DFT results

Within PBEsol ΔSCF on r2SCAN+rVV10 geometries, a surface Mo atom (bonded to 10 Mo, and to Cl of the adsorbate; level with the adsorbate-free surface's top heavy atom; one of 7 alike) beside reacted SiCl4 (split into ClSi (on Mo) and 3 × Cl (on Mo)) on clean Mo(110) surface (adsorbate coverage of 0.89 per nm²) (remark: its lab check passed, but had no case like this; other products may be lower) is found to have a core-level Mo 3d5/2 binding energy (from the Fermi level, calibrated to one measured line) of 227.70 eV and a core-level Mo 3d5/2 binding-energy shift (relative to the substrate's own line) of -0.19 eV.
A Mo atom (bonded to 2 O at 2.06 to 2.15 Å and 6 Mo at 2.51 to 3.19 Å; in the electrode's outer plane) in a stack of Mo(110)/a-Al$_{2}$O$_{3}$/Mo(110) stack with 6.2 extra O atoms per nm² was studied in PBEsol ΔSCF on r2SCAN geometries (remark: atoms' shifts narrowly missed their lab check; one small model of the interface; the stack has a lower, rebuilt form), where its core-level Mo 3d5/2 binding energy (from the Fermi level, calibrated to one measured line) equals 228.45 eV, its core-level Mo 3d binding-energy shift (relative to the mean line inside the electrode) equals 0.32 eV, its initial-state part of the Mo 3d shift (relative to the mean line inside the electrode) equals 0.42 eV and its final-state (screening) part of the Mo 3d shift (relative to the mean line inside the electrode) equals -0.10 eV.
Within PBEsol ΔSCF on r2SCAN+rVV10 geometries, a Mo atom (in Cl2MoO; bonded to O and 2 Cl, and to 3 Pt of the surface) of the adsorbed product of the step MoO2Cl2 → MoOCl2* + O* on clean Pt(111) surface (adsorbate coverage of 0.94 per nm²) (remark: its lab check passed, but had no case like this; the program warned about the relaxation's electronic state; its calibration, in a metal, may not carry over; the product may have lower forms; less sure for a transition metal in a compound) is found to have a core-level Mo 3d5/2 binding energy (from the Fermi level, calibrated to one measured line) of 229.39 eV.
A Mo atom (bonded to 6 C) of intact adsorbed Mo(CO)6 on clean Si(100)-p(2×2) with buckled dimers (adsorbate coverage of 0.85 per nm²) was studied in PBEsol ΔSCF on r2SCAN+rVV10 geometries (remark: its lab check passed, but had no case like this; its calibration, in a metal, may not carry over; at best metastable, as a reacted form is lower; less sure for a transition metal in a compound), where its core-level Mo 3d5/2 binding energy (from the vacuum level of the adsorbate-free surface, calibrated to one measured line) equals 233.34 eV.
Within HSE06 ΔSCF on r2SCAN+rVV10 geometries, a Mo atom (in Cl3HMoO; bonded to O and 3 Cl, and to O of the surface) of the adsorbed product of the step O-MoCl4* + H2O → O-MoCl3(OH)* + HCl (earlier: MoCl5 binds at O-H and loses Cl as HCl) on (101)-oriented α-cristobalite SiO$_{2}$ with a single-silanol surface concentration of 4.9 × 10¹⁴ cm⁻² (adsorbate coverage of 0.61 per nm²) (remark: its lab check passed, but had no case like this; its calibration, in a metal, may not carry over; the product may have lower forms; about the mean of a spin-split line; functionals disagree widely; less sure for a transition metal in a compound) is found to have a core-level Mo 3d5/2 binding energy (from the vacuum level of the adsorbate-free surface, calibrated to one measured line) of 239.17 eV.
A Mo atom (in Cl4Mo; bonded to 4 Cl, and to 3 Rh of the surface) of the adsorbed product of the step MoCl5 → MoCl4* + Cl* on bare Rh(111) (coverage 1.01 per nm²) was studied in RPBE ΔSCF on r2SCAN+rVV10 geometries (remark: its lab check passed, but had no case like this; its calibration, in a metal, may not carry over; the product may have lower forms; about the mean of a spin-split line; less sure for a transition metal in a compound), where its core-level Mo 3d5/2 binding energy (from the Fermi level, calibrated to one measured line) equals 228.39 eV.
Within HSE06 ΔSCF on r2SCAN+rVV10 geometries, a Mo atom (in ClMoO2; bonded to 2 O and Cl, and to Si of the surface) of the adsorbed product of the step Si-H* + MoO2Cl2 → Si-MoO2Cl* + HCl on 4H-SiC(0001) slab with one H atom bonded to each top-layer Si atom (adsorbate coverage of 1.02 per nm²) (remark: its lab check passed, but had no case like this; its calibration, in a metal, may not carry over; the product may have lower forms; less sure, as electrons probably drifted into a level that the hole pulls down; less sure for a transition metal in a compound) is found to have a core-level Mo 3d5/2 binding energy (from the vacuum level of the adsorbate-free surface, calibrated to one measured line) of 237.14 eV.
Within PBEsol ΔSCF on r2SCAN+rVV10 geometries, a Mo atom (bonded to 2 O and 2 Cl, and to O of the surface) of intact adsorbed MoO2Cl2 on hydroxylated wurtzite ZnO(0001), with 5.6 bridging OH per nm² (coverage 0.92 per nm²) (remark: its lab check passed, but had no case like this; the slab has an unscreened polarization field; partly dissociated, with a bond stretched by over 18%; the slab's own field lowers the top's lines by roughly 0.2 eV against the substrate's; its calibration, in a metal, may not carry over; a bond of the surface opens; less sure, as electrons probably drifted into a level that the hole pulls down; functionals disagree widely; less sure for a transition metal in a compound) is found to have a core-level Mo 3d5/2 binding energy (from the vacuum level of the adsorbate-free surface, calibrated to one measured line) of 234.95 eV.
Within RPBE ΔSCF on r2SCAN+rVV10 geometries, a Mo atom (bonded to 4 N, and to 3 Ru of the surface) of intact adsorbed Mo(NMe2)4 on bare Ru(0001) (coverage 0.99 per nm²) (remark: its lab check passed, but had no case like this; its calibration, in a metal, may not carry over; less sure for a transition metal in a compound) is found to have a core-level Mo 3d5/2 binding energy (from the Fermi level, calibrated to one measured line) of 228.72 eV.
Within PBEsol ΔSCF on r2SCAN+rVV10 geometries, a Mo atom (in Cl4Mo; bonded to 4 Cl, and to 2 O of the surface) of the adsorbed product of the step O-H* + MoCl5 → O-MoCl4* + HCl on OH-terminated m-HfO$_{2}$($\bar{1}$11) (terminal OH: 2.3 nm⁻², bridging OH: 2.3 nm⁻²) (adsorbate coverage of 0.76 per nm²) (remark: its lab check passed, but had no case like this; its calibration, in a metal, may not carry over; the product may have lower forms; about the mean of a spin-split line; functionals disagree widely; less sure for a transition metal in a compound) is found to have a core-level Mo 3d5/2 binding energy (from the vacuum level of the adsorbate-free surface, calibrated to one measured line) of 236.22 eV.
Within r2SCAN ΔSCF on r2SCAN+rVV10 geometries, a Mo atom (in F4Mo; bonded to 4 F, and to 3 O of the surface) of reacted MoF6 (split into F4Mo (on Al and O) and 2 × F (on Al)) on pristine α-Al$_{2}$O$_{3}$(0001) (adsorbate coverage of 0.73 per nm²) (remark: its lab check passed, but had no case like this; its calibration, in a metal, may not carry over; other products may be lower; less sure, as electrons probably drifted into a level that the hole pulls down; functionals disagree widely; less sure for a transition metal in a compound) is found to have a core-level Mo 3d5/2 binding energy (from the vacuum level of the adsorbate-free surface, calibrated to one measured line) of 239.28 eV.
Within PBEsol ΔSCF on r2SCAN+rVV10 geometries, a Mo atom (bonded to 2 O and 2 Cl, and to 2 Si and Ti of the surface) of intact adsorbed MoO2Cl2 on clean C54 TiSi$_{2}$(001) surface (adsorbate coverage of 0.64 per nm²) (remark: its lab check passed, but had no case like this; the thin slab distorts; the surface is metastable, as it has a lower form; partly dissociated, with a bond stretched by over 18%; its calibration, in a metal, may not carry over; at best metastable, as a reacted form is lower; less sure for a transition metal in a compound) is found to have a core-level Mo 3d5/2 binding energy (from the Fermi level, calibrated to one measured line) of 228.31 eV.